Computed values

* LaZnAsO [P4/nmm], temperature: 300, grain: 20: Boltzmann equation in PET-MAD, on a structure that the potential relaxed and DFT didn't share of the lattice thermal conductivity that is tunnelling between modes at 300 K by the Boltzmann equation in a learned potential 2.21 %, share of the heat-carrying phonons' scattering that is by four-phonon collisions at 300 K by the Boltzmann equation in a learned potential 6.4 %, free path beyond which half of the heat is carried at 300 K by the Boltzmann equation in a learned potential 23.7 nm, lattice thermal conductivity along a at 300 K by the Boltzmann equation in a learned potential 7.89 W/(m K), lattice thermal conductivity along b at 300 K by the Boltzmann equation in a learned potential 7.89 W/(m K), lattice thermal conductivity along c at 300 K by the Boltzmann equation in a learned potential 2.59 W/(m K)
* Y<sub>2</sub>Ni<sub>5</sub>Zn<sub>12</sub> [R-3m]: r²SCAN density 7.64 g/cm³, energy above competing phases 34 meV/atom, cohesive energy 2.90 eV/atom, states at Fermi level 0.51 per eV per atom
* LiMn<sub>3</sub>Cl<sub>8</sub> [C2/m]: r2SCAN+rVV10 (remark: the magnetic order is undecided) magnetic moment 0.0 μB/atom
* RbSbBrF<sub>3</sub> (02-1) surface [P-1]: r2SCAN+rVV10 surface energy 0.3 J/m2
* MgAl2 [Fd-3m]: r²SCAN shear modulus 36 GPa, Young's modulus 91 GPa
* Li4IrO4 [I4/m]: r²SCAN largest atomic moment 1.26 μB, magnetisation 0.00 T, lead of parallel spins over the best other order -9 meV per magnetic atom
* TiTe<sub>5</sub> [Cmcm]: rev-vdW-DF2 formation energy -0.3 eV/atom
* Sc2CuSi2 [P4/mbm]: r²SCAN density 4.21 g/cm³, energy above competing phases 74 meV/atom, cohesive energy 4.94 eV/atom, states at Fermi level 0.51 per eV per atom